Calculated properties

cubic Laves phase Rh2La was studied in r²SCAN, where its ω_log (r2SCAN) equals 11.9 meV and its λ⟨ω²⟩ equals 61 meV².
Within r²SCAN, ordered Ba0.5Sr0.5Sn0.75Si0.25 (Imm2, no. 44) is found to have an ω_log (r2SCAN) of 10.9 meV and an electron–phonon coupling constant times mean square phonon energy in r2SCAN of 36 meV².
Within r²SCAN, Ir2ThGe2 (P4/nmm, no. 129) is found to have an ω_log (r2SCAN) of 11.0 meV, a clean-limit London penetration depth (r2SCAN) of 75 nm, a clean-limit coherence length (r2SCAN) of 54 nm, a Fermi-surface variation of the superconducting energy gap Δ calculated with r2SCAN of 47 % and an electron–phonon coupling constant times mean square phonon energy in r2SCAN of 163 meV².
RhSr2LiH6 (Fm-3m, no. 225) was studied in r²SCAN, where its ω_log (r2SCAN) equals 55.8 meV, its clean-limit London penetration depth (r2SCAN) equals 82 nm, its clean-limit coherence length (r2SCAN) equals 161 nm, its Fermi-surface variation of the superconducting energy gap Δ calculated with r2SCAN equals 22 % and its electron–phonon coupling constant times mean square phonon energy in r2SCAN equals 4108 meV².
Within r²SCAN, RhYSi3 (I4mm, no. 107) is found to have an ω_log (r2SCAN) of 20.1 meV, a clean-limit London penetration depth (r2SCAN) of 54 nm, a clean-limit coherence length (r2SCAN) of 450 nm, a Fermi-surface variation of the superconducting energy gap Δ calculated with r2SCAN of 56 % and an electron–phonon coupling constant times mean square phonon energy in r2SCAN of 334 meV².
Within r²SCAN, NbTi2N3 (P63/mmc, no. 194) is found to have an ω_log (r2SCAN) of 33.5 meV, a clean-limit London penetration depth (r2SCAN) of 79 nm, a clean-limit coherence length (r2SCAN) of 71 nm, a Fermi-surface variation of the superconducting energy gap Δ calculated with r2SCAN of 66 % and an electron–phonon coupling constant times mean square phonon energy in r2SCAN of 946 meV².
Within r²SCAN, Tc2CaSi2 (I4/mmm, no. 139) is found to have an ω_log (r2SCAN) of 12.5 meV, a clean-limit London penetration depth (r2SCAN) of 64 nm, a clean-limit coherence length (r2SCAN) of 37 nm, a Fermi-surface variation of the superconducting energy gap Δ calculated with r2SCAN of 70 % and an electron–phonon coupling constant times mean square phonon energy in r2SCAN of 260 meV².
Within r²SCAN, ZnRuSc2 (Fm-3m, no. 225) is found to have an ω_log (r2SCAN) of 16.8 meV and a λ⟨ω²⟩ of 118 meV².
Within r²SCAN, NaCaPtH6 (F-43m) is found to have an ω_log (r2SCAN) of 67.4 meV, a clean-limit London penetration depth (r2SCAN) of 70 nm, a clean-limit coherence length (r2SCAN) of 430 nm, a Fermi-surface variation of the superconducting energy gap Δ calculated with r2SCAN of 14 % and an electron–phonon coupling constant times mean square phonon energy in r2SCAN of 6185 meV².
Ir2GeSi (Pmc21) was studied in r²SCAN, where its ω_log (r2SCAN) equals 3.3 meV, its clean-limit London penetration depth (r2SCAN) equals 72 nm, its clean-limit coherence length (r2SCAN) equals 21 nm, its Fermi-surface variation of the superconducting energy gap Δ calculated with r2SCAN equals 69 % and its electron–phonon coupling constant times mean square phonon energy in r2SCAN equals 271 meV².
PtLa (Cmcm, no. 63) was studied in r²SCAN, where its ω_log (r2SCAN) equals 8.4 meV, its clean-limit London penetration depth (r2SCAN) equals 45 nm, its clean-limit coherence length (r2SCAN) equals 1666 nm and its electron–phonon coupling constant times mean square phonon energy in r2SCAN equals 45 meV².
Be3CuMo2 (R-3m, no. 166) was studied in r²SCAN, where its ω_log (r2SCAN) equals 34.8 meV, its clean-limit London penetration depth (r2SCAN) equals 48 nm, its clean-limit coherence length (r2SCAN) equals 765 nm and its electron–phonon coupling constant times mean square phonon energy in r2SCAN equals 744 meV².
Sn6YLa (Fm-3m, no. 225) was studied in r²SCAN, where its ω_log (r2SCAN) equals 7.9 meV, its clean-limit London penetration depth equals 41 nm, its clean-limit coherence length (r2SCAN) equals 92 nm, its Fermi-surface variation of the superconducting energy gap Δ calculated with r2SCAN equals 19 % and its electron–phonon coupling constant times mean square phonon energy in r2SCAN equals 93 meV².
Th2SnPo (R-3m) was studied in r²SCAN, where its ω_log (r2SCAN) equals 7.2 meV and its electron–phonon coupling constant times mean square phonon energy in r2SCAN equals 26 meV².
Within r²SCAN, InTi3 (Pm-3n, no. 223) is found to have an ω_log (r2SCAN) of 18.0 meV, a clean-limit London penetration depth (r2SCAN) of 90 nm, a clean-limit coherence length (r2SCAN) of 64 nm, a Fermi-surface variation of the superconducting energy gap Δ calculated with r2SCAN of 33 % and an electron–phonon coupling constant times mean square phonon energy in r2SCAN of 255 meV².
Within r²SCAN, PdSrSi3 (I4mm, no. 107) is found to have an ω_log (r2SCAN) of 20.1 meV, a clean-limit London penetration depth (r2SCAN) of 47 nm, a clean-limit coherence length (r2SCAN) of 249 nm, a Fermi-surface variation of the superconducting energy gap Δ calculated with r2SCAN of 47 % and an electron–phonon coupling constant times mean square phonon energy in r2SCAN of 357 meV².
Within r²SCAN, SrCd2Ge2 (I4/mmm) is found to have an ω_log (r2SCAN) of 7.2 meV, a clean-limit London penetration depth (r2SCAN) of 75 nm, a clean-limit coherence length (r2SCAN) of 47 nm, a Fermi-surface variation of the superconducting energy gap Δ calculated with r2SCAN of 30 % and an electron–phonon coupling constant times mean square phonon energy in r2SCAN of 138 meV².
In2RuZr3Hf3 (P-62m, no. 189) was studied in r²SCAN, where its ω_log (r2SCAN) equals 10.4 meV, its clean-limit London penetration depth (r2SCAN) equals 83 nm, its coherence length ξ of the defect-free superconductor equals 36 nm, its Fermi-surface variation of the superconducting energy gap Δ calculated with r2SCAN equals 34 % and its electron–phonon coupling constant times mean square phonon energy in r2SCAN equals 139 meV².
Within r²SCAN, BiPtSr (Pnma, no. 62) is found to have an ω_log (r2SCAN) of 8.0 meV, a clean-limit London penetration depth (r2SCAN) of 78 nm, a clean-limit coherence length (r2SCAN) of 1122 nm and a λ⟨ω²⟩ of 40 meV².
Within r²SCAN, InRhLi2 (F-43m, no. 216) is found to have an ω_log (r2SCAN) of 13.6 meV, an electron–phonon coupling constant times mean square phonon energy in r2SCAN of 138 meV² and a B_c(0 K) of 0 mT.
Within r²SCAN, Tc3ReZr2 (R-3m, no. 166) is found to have an ω_log (r2SCAN) of 13.2 meV, a clean-limit London penetration depth (r2SCAN) of 65 nm, a clean-limit coherence length (r2SCAN) of 7 nm, a Fermi-surface variation of the superconducting energy gap Δ calculated with r2SCAN of 32 % and an electron–phonon coupling constant times mean square phonon energy in r2SCAN of 436 meV².
CuPtSi (Pnma, no. 62) was studied in r²SCAN, where its ω_log (r2SCAN) equals 11.4 meV, its clean-limit London penetration depth (r2SCAN) equals 49 nm, its clean-limit coherence length (r2SCAN) equals 1213 nm and its electron–phonon coupling constant times mean square phonon energy in r2SCAN equals 170 meV².
GaInPdTe3 (P3m1, no. 156) was studied in r²SCAN, where its ω_log (r2SCAN) equals 9.7 meV, its clean-limit London penetration depth (r2SCAN) equals 56 nm, its clean-limit coherence length (r2SCAN) equals 107 nm, its Fermi-surface variation of the superconducting energy gap Δ calculated with r2SCAN equals 53 % and its electron–phonon coupling constant times mean square phonon energy in r2SCAN equals 95 meV².
Os2TcZr3 (P-3m1, no. 164) was studied in r²SCAN, where its ω_log (r2SCAN) equals 18.5 meV and its λ⟨ω²⟩ equals 51 meV².
AlNb12Ge2Sb (Fm-3, no. 202) was studied in r²SCAN, where its ω_log (r2SCAN) equals 15.5 meV, its clean-limit London penetration depth (r2SCAN) equals 97 nm, its clean-limit coherence length (r2SCAN) equals 4 nm, its Fermi-surface variation of the superconducting energy gap Δ calculated with r2SCAN equals 26 % and its electron–phonon coupling constant times mean square phonon energy in r2SCAN equals 534 meV².
PdAu2 (I4/mmm) was studied in r²SCAN, where its ω_log (r2SCAN) equals 9.3 meV and its λ⟨ω²⟩ equals 21 meV².
Within r²SCAN, CsCl-type RuTi is found to have an ω_log (r2SCAN) of 26.6 meV and a λ⟨ω²⟩ of 105 meV².
Sn3SrAs4 (R-3m, no. 166) was studied in r²SCAN, where its ω_log (r2SCAN) equals 12.3 meV and its electron–phonon coupling constant times mean square phonon energy in r2SCAN equals 70 meV².
Ru2LuSi2 (I4/mmm, no. 139) was studied in r²SCAN, where its ω_log (r2SCAN) equals 18.4 meV and its electron–phonon coupling constant times mean square phonon energy in r2SCAN equals 218 meV².
Within r²SCAN, RhRuAs2 (P21/m, no. 11) is found to have an ω_log (r2SCAN) of 10.6 meV, a clean-limit London penetration depth (r2SCAN) of 73 nm, a clean-limit coherence length (r2SCAN) of 612 nm, a Fermi-surface variation of the superconducting energy gap Δ calculated with r2SCAN of 122 % and an electron–phonon coupling constant times mean square phonon energy in r2SCAN of 102 meV².
Within r²SCAN, Al4DyLa (F-43m, no. 216) is found to have an ω_log (r2SCAN) of 16.0 meV, a clean-limit London penetration depth (r2SCAN) of 77 nm, a coherence length ξ of the defect-free superconductor of 17 nm, a Fermi-surface variation of the superconducting energy gap Δ calculated with r2SCAN of 11 % and an electron–phonon coupling constant times mean square phonon energy in r2SCAN of 429 meV².
PtThSi3 (I4mm, no. 107) was studied in r²SCAN, where its ω_log (r2SCAN) equals 15.8 meV, its clean-limit London penetration depth (r2SCAN) equals 54 nm, its clean-limit coherence length (r2SCAN) equals 339 nm, its Fermi-surface variation of the superconducting energy gap Δ calculated with r2SCAN equals 61 % and its electron–phonon coupling constant times mean square phonon energy in r2SCAN equals 295 meV².